At the DFT-r2SCAN level, the (111) facet of chalcopyrite-type SnZnP2 (remark: may be polar) shows a surface energy per unit area of 1.0 J/m².
At the r²SCAN+rVV10 level, triclinic WBa15P48 (space group P1) shows a K_0 of 44 GPa.